formula  symmetry  method  volume [Å³/atom]
YAgSe2  R-3m  DFT-r2SCAN  24.1
Li2AgAuAs4  P1, No. 1  DFT-r2SCAN  20.5